{"formula": "monoclinic HfO2", "sg": "P21/c", "case": "interstitial Fe, charge -1, spin 1/2, about C1 symmetry, nucleus: O with 1 Fe at 2.02 Å and 3 Hf at 2.11 to 2.15 Å, 2.02 Å from the atom with the most spin", "xc": "PBEsol on HSE06 geometries", "isotropic ¹⁷O hyperfine coupling a [MHz]": -6.41, "axial ¹⁷O hyperfine coupling b (A∥ = a + 2b) [MHz]": -2.21, "quadrupole coupling eQVzz/h of ¹⁷O [MHz]": -1.80, "net spin on the atom (in its Voronoi cell) [electrons]": 0.010}